First-principles data

[r2SCAN] Hf5BN4 (space group I4/m, no. 87): S11 + S12 at 0 K = 1.73 1/TPa, S13 at 0 K = -0.37 1/TPa, S33 at 0 K = 2.01 1/TPa
[r2SCAN+U] MnTe2O5 (space group Pbcn, no. 60): S11 at 0 K = 17.3 1/TPa, S22 at 0 K = 12.1 1/TPa, S33 at 0 K = 21.4 1/TPa, S12 at 0 K = -1.81 1/TPa, S13 at 0 K = -10.6 1/TPa, S23 at 0 K = -4.36 1/TPa
[r2SCAN] AlB2-type TiB2: S11 + S12 at 0 K = 1.47 1/TPa, S13 at 0 K = -0.31 1/TPa, S33 at 0 K = 2.33 1/TPa
[r2SCAN] Hf2(CN2)N2 (space group P-3m1): S11 + S12 at 0 K = 3.15 1/TPa, S13 at 0 K = -1.06 1/TPa, S33 at 0 K = 3.64 1/TPa
[r2SCAN] Ag2CuSbS4 (space group I-42m, no. 121): S11 + S12 at 0 K = 18.8 1/TPa, S13 at 0 K = -12.0 1/TPa, S33 at 0 K = 27.1 1/TPa
[r2SCAN] silver indium selenide (AgInSe2) (space group R-3m, no. 166): S11 + S12 at 0 K = 9.26 1/TPa, S13 at 0 K = -4.81 1/TPa, S33 at 0 K = 16.1 1/TPa
[r2SCAN+rVV10] InAlSb2 (space group I-42d): S11 + S12 at 0 K = 13.5 1/TPa, S13 at 0 K = -6.94 1/TPa, S33 at 0 K = 20.4 1/TPa